Calculated properties

Crystal, Symmetry, Case, Theory, Remark, Result, expt.
Ruddlesden–Popper TiLaKO4(100), -, 7.6 Å thin film, HSE06 hybrid DFT, -, conduction band minimum below the vacuum level 1.03 eV, -
MoW2S6, Cm, "two-dimensional crystal, thickness 1 layer", HSE06@PBE, -, conduction band minimum below the vacuum level 3.52 eV, -
W2SSe3, P2/m, -, GLLB-SC, -, orientationally averaged effective hole mass (harmonic average) 0.826 m_e, -
Cd4S2SeTe(010), Cm, 8.6 Å thin film, PET-OMat-S+D3(BJ) (machine-learned potential), -, E_surf 0.39 J/m², -
CuO, P4_2/mmc, -, DFT (PBE), -, lattice parameter a 2.958 Å; unit-cell edge length c 5.178 Å; theoretical density 5.829 g cm⁻³; average nearest-neighbor distance 1.966 Å; shortest interatomic contact 1.966 Å, CuO (C2/c): density 6.569 g/cm³ (298 K)
La-123 (Cu3LaBa2O7), -, "S replacing O (site 4 of 4), 1 out of 14", PBE+rVV10L, doubtful: it includes the strain energy of another functional's geometry, energy of substitution 2.63 eV, -
rhombohedral Sb2Te3, R-3m, "neutral Sb vacancy defect, biaxially strained by +2% in the (0001) plane, supercell of 35 atoms, tellurium-rich", PET-OMat-S+D3(BJ) (machine-learned potential), -, ΔEf 0.77 eV, -
CrVAs2(110), Pmc2_1, 14.4 Å thin film, DFT (PBEsol), -, work function 4.81 eV, -
Ga2MgGeN4, I-4, "Sc replacing Ga (site 2 of 2), 1 out of 10", PET-OMat-S+D3(BJ) (machine-learned potential), -, energy of substitution -1.80 eV, -
MoNbN2, P3m1, "neutral Mo vacancy defect (site 1 of 2), periodic cell with 32 atoms", DFT (PBE), -, mean outward relaxation of the nearest neighbours around the defect 0.050 Å; displacement d_max of the most displaced host atom 0.177 Å, -
SnSiO4, Cmmm, "(010) surface, 6.4 Å film", DFT (PBE), -, conduction band minimum below the vacuum level 5.73 eV, -
YAuGe, P63mc, "(11-20) surface, 6.7 Å film", r2SCAN meta-GGA, doubtful: it includes the strain energy of another functional's geometry, E_surf 1.42 J/m², -